Computed values

| Crystal | Symmetry | Functional | Magnetic moment [μB per atom] |
|---|---|---|---|
| LiAgCdSiS4 | I-4 | r2SCAN+rVV10 | 0.00 |
| cubic Ga32As31 | P-43m, #215 | r2SCAN+rVV10 | 0.00 |
| monoclinic Mo3Na3Sb2As | P21/m, #11 | HSEsol | 0.00 |
| orthorhombic Mo2W8N11 | Cmmm, #65 | r²SCAN | 0.00 |
| tetragonal GaZn2CuTe4 | I-4, #82 | r²SCAN | 0.00 |
| rhombohedral Bi8Te3 | R-3m, #166 | r2SCAN+D4 | 0.00 |
| orthorhombic Sn2InI5 | Cmcm, #63 | r²SCAN | 0.00 |
| tetragonal ZnCdPt2 | P4/mmm, #123 | r²SCAN | 0.00 |
| hexagonal Zr2RbO2N | P63/mmc, #194 | r²SCAN | 0.00 |
| monoclinic Mo9Ni5O32 | P2, #3 | r2SCAN+U+rVV10 | 0.00 |
| triclinic Bi3YO6 | P-1, #2 | r2SCAN+U | 0.00 |
| tetragonal Be3Cu2O5 | I-4m2, #119 | r2SCAN+U | 0.00 |